Computed values

Formula & Symmetry & Method & Result \\
\hline
LaMg$_{8}$Al$_{4}$ intermetallic & I4/mmm, #139 & r2SCAN meta-GGA & magnetic moment per atom 0.00 Bohr magnetons per atom \\
GdH2Cl & R-3m & r²SCAN+rVV10 & formation energy per atom -1.41 eV atom⁻¹ \\
Sr(SCN)$_{2}$ & C2/c, #15 & r²SCAN+rVV10 & theoretical density 2.60 g/cm3; energy relative to the most stable decomposition products 143 meV/atom; cohesive energy (E$_{coh}$) 5.31 eV atom⁻¹ \\
cesium cadmium arsenide (CsCd$_{4}$As$_{3}$) & P4/mmm, #123 & Boltzmann equation in r²SCAN & wave-like tunneling fraction of the lattice thermal conductivity at 300 K from the Boltzmann transport equation with r2SCAN 11.72 %; κ$_{L}$,max/κ$_{L}$,min at 300 K (r2SCAN, BTE) 2.93; worst-direction phonon thermal conductivity k$_{ph}$ at 300 K (Boltzmann transport, r2SCAN) 0.41 W/m-K; average relative linewidth ⟨Γ/ω⟩ at 300 K from the r2SCAN phonon Boltzmann equation 5.96 %; average lattice thermal conductivity at 300 K (r2SCAN) 0.942 W/m-K \\